Calculated properties

* SrSi2 (P-3m1), As substituting for Si, 1 in 18: DFT-PBE (remark: doubtful: it includes the strain energy of another functional's geometry) substitution energy 0.0 eV
* TaNbN₂ (Imm2), Hf at the Ta position, 1 in every 9 substituted: DFT-PBEsol (remark: doubtful: it includes the strain energy of another functional's geometry) substitution energy -0.4 eV